Computed values

| Crystal | System | Functional | Remark | C_Q (e²qQ/h) of ⁷¹Ga [MHz] |
|---|---|---|---|---|
| a-InGaZnO₄ at a low density of 5.53 g/cm³ | Ga atom (bonded to 4 O; 3.97 Å from the defect) at an O vacancy (charge 0; the missing O was bonded to 1 In, 1 Ga and 1 Zn; nearest metals Zn at 2.2 Å, In at 2.2 Å, Ga at 2.6 Å, Zn at 3.2 Å and Zn at 3.3 Å) | LAK on r2SCAN geometries | such values missed their lab check; a learned potential made the glass; it may ionize in a larger cell | 17.8 |